Simulation summary

TaInS2Se2 (Pm, monoclinic), under biaxial strain of +1% in the (100) plane, other dimensions fixed by PBE+D3(BJ) => energy relative to the unstrained cell 1.337 meV/atom, mean in-plane stress, positive in tension 0.973 GPa
MoTiHfN3 (P3m1, trigonal), -3% (11-20) biaxial strain by PET-OMat-S (machine-learned potential) => energy relative to the unstrained cell 20.33 meV/atom, mean in-plane stress, positive in tension -11.46 GPa